## Na2LiSn3N3 (space group P31m)
r²SCAN+rVV10 results
volume: 16.8 Å3/atom

## Ca16La7BeSb8O48 (space group P1)
r²SCANh results
volume: 13.7 Å3/atom